DFT results

Ge5As3 (space group P4/mmm, #123) (P4/mmm order with 58% unlike pairs) was studied in PET-OMAD-S (machine-learned potential), where its K0 equals 78 GPa.
Within PBE, tungsten monophosphide (WP) (space group P-6m2, #187) (remark: without LO-TO splitting) is found to have a highest-frequency Γ mode without LO–TO splitting of 393 1/cm.
Within r2SCAN, TaSi3C4 (space group P3m1, #156) (+1.6% uniaxial strain along [0001]) is found to have an average DOS within approximately ±0.2 eV of the Fermi level of 0.309 states/eV per atom.
Sr2TiMoO6 (space group I4/m) was studied in PBEsol, where its formation energy from the elements equals -2.90 eV per atom.
MoSn2S6 (space group C2/m, #12) (+2% uniaxial strain along [100]) was studied in optB88-vdW, where its average DOS within approximately ±0.2 eV of the Fermi level equals 0.469 states/eV per atom, its spin polarization near EF equals 33.20 % and its maximum spin magnetic moment on a single atom equals 0.455 Bohr magnetons.
4H-carborundum (space group P63mc, #186) (started as P63mc (form 1)) was studied in PBE, where its calculated Eg equals 2.32 eV. Experimentally, it has a band gap of 3.2 eV (4H, indirect).
Within PBEsol, Sn3SeTe2 (space group P-3m1, #164) (-2.25% biaxial strain in the (0001) plane) is found to have a frequency of the lowest Γ-point optical mode (negative values denote imaginary frequencies) of 28.39 1/cm.
HfZrO4 (space group I41/a) was studied in PBEsol, where its V/N equals 10.9 Å³/atom.
Within PBE+SOC, ordered Ni3Ge0.5Si0.5 (space group P4/mmm, #123) (-3.6% biaxial strain in the (001) plane) (remark: doubtful) is found to have an average DOS within approximately ±0.2 eV of the Fermi level of 0.407 states/eV per atom.
CoNiSe2 (space group P-3m1, #164) (+1% biaxial strain in the (0001) plane) was studied in PET-OMat-S (machine-learned potential), where its strain energy equals 1.610 meV per atom and its average in-plane stress (σxx + σyy)/2 (tensile > 0) equals 1.710 GPa.
Within LDA (VWN), ordered EuCd0.5Zn0.5 (space group P4/mmm, #123) (remark: doubtful) is found to have an average DOS within approximately ±0.2 eV of the Fermi level of 1.276 states/eV per atom, a mean Fermi velocity ⟨vF⟩ of 2.308 10⁵ m/s and a spin polarization near EF of 61.03 %.
ScLuAl2O6 (space group P21/c, #14) (at 9 GPa) was studied in rev-vdW-DF2, where its calculated lowest direct bandgap equals 3.011 eV.